DFT results

formula	symmetry	functional	G$_{H}$ [GPa]	Young's modulus E in the Hill approximation [GPa]	stiffness matrix element C11 [GPa]	stiffness matrix element C12 [GPa]	stiffness matrix element C13 [GPa]	stiffness matrix element C33 [GPa]
Mn$_{5}$HgTe$_{6}$	P3m1	MACE-MPA-0 (machine-learned potential)	12.33	33.55	56.05	32.71	29.23	66.14